Computed values

compound; space group; system; method; remark; result
Mo((CH3)3CN)2(N(CH3)2)2 adsorbed on Mo(110) precovered with 24.0 B per nm²; -; slab area 1.75 × 10⁻¹⁴ cm² per cell; rev-vdW-DF2; the search may have missed a lower arrangement of the layer; "net Bader charge on the adsorbate -0.86 e; work function change on adsorption -1.40 eV"
aqueous conversion of [MoO(C6H4O2)(C6H5O2)2] (distorted octahedral, singlet, ligand bound by 4 phenolic O and 1 phenolic OH, protonated at coordinated phenolic O and phenolic O) to [MoO2(C6H5O2)2(C6H6O2)] (octahedral, singlet, ligand bound by 2 phenolic O and 2 phenolic OH, protonated at coordinated phenolic O ×2 and phenolic O ×2); -; "balanced by liquid water; ligand, in any protonation state: catecholate"; LC-ωPBE-D3(BJ)/SMD//B3LYP-D4 with no outer waters; not checked against measurements; standard Gibbs energy change at 25 °C 5.9 kJ/mol
Si-CH3-capped amorphous SiO2 with 4.1 groups per nm²; -; one impact of a neutral 25 eV Xe atom, θi = 0°, aimed at a spot 0.1 Å from the highest-lying Si atom, trajectory line 1.28 Å from H lying 1.7 Å above the top and 1.40 Å from C lying 0.8 Å above the top, T = 0 K, depth counted down from the host's highest atom, negative above it; r2SCAN molecular dynamics; "the total energy wasn't well conserved; one trajectory, not a mean; a learned potential made the glass"; "gain in potential energy (at 1.3 fs) -0.01 eV; gain in potential energy (at 11.8 fs) 0.05 eV; gain in potential energy (at 22.3 fs) 0.43 eV; gain in potential energy (at 32.8 fs) 1.22 eV; gain in potential energy (at 44.8 fs) 2.62 eV; gain in potential energy (at 56.8 fs) 6.55 eV"
nickel monogermanide; Pnma, No. 62; MnP-type phase, cell edges b < a < c, stretched along [100] with zero transverse and shear stresses; r2SCAN; -; "true tensile stress (at 26.2% tensile strain) 14.1 GPa; true tensile stress (at 27.5% tensile strain) 12.7 GPa"
beta-gallium sesquioxide; -; (F_{O}–Li_{Ga}) defect complex, charge +1, spin 1, on the Ga site with 4 O at a mean 1.84 Å and the O site with 3 Ga at a mean 1.91 Å, about Cs symmetry, nucleus: O with 2 Ga at 1.89 to 2.01 Å and 1 Li at 1.93 Å, with the most spin, mean of 2 alike; HSE06; -; "isotropic ¹⁷O hyperfine coupling a -30.4 MHz; axial ¹⁷O hyperfine coupling b (A∥ = a + 2b) -62.6 MHz; quadrupole coupling eQVzz/h of ¹⁷O -12.3 MHz; field-gradient asymmetry η 0.51; net spin on the atom (in its Voronoi cell) 0.819 electrons; net s spin on the atom (in its PAW sphere) 0.013 electrons"
Si0.5Ge0.5(100)-p(2×2) (clean, asymmetric-dimer model); -; "C atom (bonded to 3 H and Si; one of 3 alike) of intact adsorbed SiHMe3, 0.82 nm⁻² coverage"; HSE06 ΔSCF on r2SCAN+rVV10 geometries; "not checked against measurements; one random arrangement of the alloy"; core-level C 1s binding-energy shift (relative to C bonded to 3 H and Si in gaseous SiHMe3) -0.48 eV
β-Si3N4(0001) (6.0 OH/nm², 6.0 NH/nm²); -; "N atom (in C11H24N3Zr; bonded to 2 C and Zr; N-C 1.45 Å, N-Zr 2.06 Å) of reacted ZrCp(NMe2)3 (turned into C11H24N3Zr (with H from the slab, on O)), 0.67 nm⁻² coverage"; PBEsol ΔSCF on r2SCAN+rVV10 geometries; "not checked against measurements; the surface is metastable, as it has a lower form; other products may be lower"; core-level N 1s binding-energy shift (relative to N bonded to 2 C and Zr in gaseous ZrCp(NMe2)3, a mean over 3 such atoms) 0.03 eV
crystalline NiO; Fm-3m; etch reaction NiO(s) + 2 HCl(g) + PMe3(g) → NiCl2(PMe3)(g) + H2O(g); HSE06-D3(BJ)//r2SCAN+rVV10; "only r2SCAN+rVV10 has a lab check's verdict; a structure isn't fully relaxed; another spin state is close in energy"; overall reaction energy per atom removed -0.48 eV
gas-phase reaction NiHI → Ni + HI; -; -; transition-state theory on CCSD(T)//PBE0-D3(BJ); "not checked against measurements; the saddle lies below the separated products; spin-orbit coupling is treated only roughly; a ground state's spin is unsure; a large T1 diagnostic; the program warned about an electronic state"; "log10 of the high-pressure rate constant in s⁻¹ (200 °C) -5.9; log10 of the high-pressure rate constant in s⁻¹ (300 °C) -2.3; log10 of the high-pressure rate constant in s⁻¹ (400 °C) 0.1"
short-circuited RuO2(100)/Hf0.5Zr0.5O2(001)/RuO2(100) capacitor with a polar Pca2_1 film and O-terminated electrodes; -; 8 cation planes thick, ordered alloy, rutile RuO2 strained to fit the film, abrupt single-domain model, polarization counted from cubic fluorite, with 1/2 N added for each outermost cation at its top interface, polarized toward the top interface; RPBE on r2SCAN+rVV10 geometries; "not checked against measurements; an energy is sensitive to spin; the reference film became distorted at an interface; includes any change in the interface's reconstruction"; energy change from the stoichiometric interface (relative to N2 at 0 K, uncorrected) 2.00 eV per N added
monoclinic hafnium(IV) oxide; -; Br_{O} center, charge 0, spin 1/2, on the O site with 3 Hf at a mean 2.08 Å, about C1 symmetry, nucleus: Br with 3 Hf at 2.49 to 2.68 Å and 4 O at 2.60 to 2.84 Å, part of the defect, 2.49 Å from the atom with the most spin; HSE06; -; "quadrupole coupling eQVzz/h of ⁷⁹Br -85.4 MHz; field-gradient asymmetry η 0.75; net spin on the atom (in its Voronoi cell) 0.014 electrons; net p spin on the atom (in its PAW sphere) -0.004 electrons; net d spin on the atom (in its PAW sphere) 0.004 electrons"
initially bare Ge(100), with buckled dimers (p(2×2)), after adsorbing 9.4 Cl per nm²; -; reaction HCl(g) → Cl(surface) + 1/2 H2(g), 1.28 nm² cell; RPBE//r2SCAN+rVV10; "r2SCAN+rVV10 missed its lab check on metals; a rebuilt layer, which a real surface needn't reach"; mean reaction energy (from zero up to this coverage) -0.48 eV
ZnSe; F-43m; Cu on Zn's site at the Zn core of the 30° Shockley partial, Burgers vector 1/6⟨112⟩, line along ⟨110⟩, glide plane (111), core structure: glide set, unreconstructed, one defect per 16.0 Å of line; r2SCAN; "this method missed its lab check in Si; includes the potential of a charged line, which depends on the cell"; "binding energy to the dislocation (positive if they attract, Fermi level 0.57 eV above the valence band) 0.85 eV; binding energy to the dislocation (positive if they attract, Fermi level 1.56 eV above the valence band) 0.85 eV"
gas-phase adduct of HfI4 with CH3CH2OH preceding protonolysis to Hf(CH3CH2O)I3 and HI; -; singlet state; PW6B95-D3(BJ)//ωB97X-D3(BJ); not checked against measurements; enthalpy at 298 K relative to the separated reactants -78.0 kJ/mol
diamond cubic elemental silicon; -; (Al_{Si}–Cr_{i}) defect complex, q = 0, C3v; HSE06 at r2SCAN's lattice; -; bond length Al-Si (the shortest at the defect, 64-site cell, one k-point) 2.350 Å
SiHN(CH2CH(CH3)(O))(CH3)2 adsorbed on Ni(111); -; -; RPBE//rev-vdW-DF2; the same calculation in rev-vdW-DF2 missed its lab check; formation energy (against CH4(g), H2O(g), NH3(g), SiH4(g) and H2(g)) 5.43 eV
tetragonal rutile tin(IV) oxide; -; (N_{O}–N_{O}) defect complex, charge +2, spin 1, about C1 symmetry, nucleus: Sn with 5 O at 2.01 to 2.08 Å and 1 N at 2.24 Å, 2.93 Å from the atom with the most spin; HSE06; -; "net spin on the atom (in its Voronoi cell) 0.041 electrons; net s spin on the atom (in its PAW sphere) 0.020 electrons; net p spin on the atom (in its PAW sphere) 0.021 electrons; net d spin on the atom (in its PAW sphere) 0.017 electrons; net f spin on the atom (in its PAW sphere) 0.003 electrons"
Al(iPr-amd)Cl2 adsorbed on Al/Cu-terminated η2-CuAl(001) (axes b < c < a); -; iPr-amd: N,N'-diisopropylacetamidinate; RPBE//rev-vdW-DF2; the same calculation in rev-vdW-DF2 missed its lab check; "adsorption energy (negative if bound) 0.27 eV; formation energy (against Al(s), CH4(g), NH3(g), HCl(g) and H2(g)) 5.22 eV"
reaction Cu(CF3C(O)CC(CF3)O)(hfac)* → Cu(hfac)* + CF3C(O)CC(CF3)O* on Al/Cu-terminated θ-CuAl2(101); -; hfac: hexafluoroacetylacetonate; harmonic transition-state theory on rev-vdW-DF2; this method missed its lab check on barriers; log10 of the backward rate constant in s⁻¹ (300 °C, per site at unit coverages) -3.8
the gas-phase abstraction ScBr3 + CH3 → ScBr2 + CH3Br; -; -; ωB97M-V//ωB97X-D3(BJ); this method missed its lab check on transition metals' reaction enthalpies; "reaction enthalpy at 298 K 113.4 kJ/mol; Gibbs energy of reaction at 100 °C and 1 bar 113.0 kJ/mol; Gibbs energy of reaction at 200 °C and 1 bar 113.0 kJ/mol; Gibbs energy of reaction at 300 °C and 1 bar 113.2 kJ/mol; Gibbs energy of reaction at 400 °C and 1 bar 113.5 kJ/mol"
second intermediate along the aqueous H2O2 oxidation pathway of the Ge-Si bond in GeH2(SiH3)-SiH3, a model cluster for SiGe; -; "6 further explicit waters, etchant at 1 mol/L, multistep oxidation; at this point: with the bond broken and nothing in its place"; B3LYP-D4/C-PCM; -; Ge-Si distance (bond to the leaving group) 4.501 Å
bare anatase TiO2(101); -; one impact of a neutral 25 eV Ar atom, normal incidence, aimed 0.1 Å from the highest Ti atom, on a line passing 1.58 Å from O at the top and 0.10 Å from Ti 0.9 Å below the top, slab at 0 K, depth measured below the host's highest atom, negative above it; r2SCAN molecular dynamics; one trajectory, not a mean; "gain in potential energy (at 45.8 fs) 9.13 eV; gain in potential energy (at 62.7 fs) 9.63 eV; gain in potential energy (at 79.3 fs) 12.41 eV; gain in potential energy (at 96 fs) 14.37 eV; gain in potential energy (at 114.4 fs) 14.11 eV; gain in potential energy (at 157.3 fs) 12.11 eV"
bilayer of SnSSe (Se-Sn-S from the bottom) on GaSe in AbbA AbC stacking; -; registry given bottom first, anions in caps, strained to a shared lattice constant a; optB86b-vdW; "not checked against measurements; sensitive to the choice of valence shells"; "energy relative to AbbA BcA stacking 73.66 meV per unit cell; interlayer spacing between the facing atomic planes 3.802 Å"
V_O–2F complex near the o-Hf0.5Zr0.5O2(100)/a-Al2O3 interface; -; z = 0.7 Å into amorphous Al2O3, with z = 0 at interface 1; HSE06; one site in one model; net spin moment (charge state +2) 0.00 μB